Computed values

Crystal; System; Method; Remark; Formation energy, ΔE_form, using solid Pt, CH₄ gas and H₂ gas as references [eV]
Pt(CH2)(CH3)(cod) adsorbed on Si-terminated PtSi(011) (axes b < a < c); cod: 1,5-cyclooctadiene; optB88-vdW//rev-vdW-DF2; the same calculation in rev-vdW-DF2 missed its lab check; 7.69